| Crystal | Space group | System | Functional | Remark | Shortest Ru–Ru bond length at peak stress among bonds present in the unstrained crystal [Å] | Longest Ru–Ru bond length at peak stress (bonds as defined in the unstrained crystal) [Å] |
|---|---|---|---|---|---|---|
| ruthenium metal (Ru) | Fm-3m | under negative hydrostatic pressure | r2SCAN meta-GGA | run without spin, though a magnetic state lies lower at the highest stress; past the first instability in r2SCAN | 3.05 | 3.05 |